Task: estimate the DFT-r2SCAN result for SbInF6 (R-3) (on the lattice of SbRhF6).
Answer: calculated band gap 3.60 eV

Q: What does DFT-HSE06 give for hexagonal tantalum niobium boride Ta₂NbB₆ (P6/mmm)?
A: The calculated band gap is 0.00 eV.

Task: estimate the DFT-HSE06 result for monoclinic strontium thorium lithium selenide Sr₂ThLi₂Se₅ (C2/m) (same cell size and shape as Sr₂ThLi₂S₅).
Answer: calculated band gap 1.56 eV

Q: What does r²SCAN+rVV10 give for tetragonal NbRuCo₂ intermetallic (P4/mmm) (+4.5% shear deformation between [001] and [110])?
A: The calculated band gap is 0.00 eV.